{"compound": "(001)-oriented Ba2Ag2S2Se surface", "space_group": "C2/m", "system": "film thickness 5.9 Å", "method": "r2SCAN+SOC", "valence band maximum below the vacuum level [eV]": 4.37}
{"compound": "wadsleyite (Mg2SiO4)", "system": "Mn atom occupying a Mg lattice site (site 1 of 3), on 1 of 8 sublattice sites", "method": "DFT (PBEsol)", "total spin magnetic moment of the cell [μ_B]": 5, "maximum atom-resolved spin moment [μ_B]": 4.202}